Calculated properties

formula & space group & method & calculated least direct gap [eV] & calculated band gap with spin-orbit coupling [eV] & calculated least direct gap with spin-orbit coupling [eV] \\
\hline
LiSbO3 & Pnna, No. 52 & HSE06 & 4.28 & 4.29 & 4.29 \\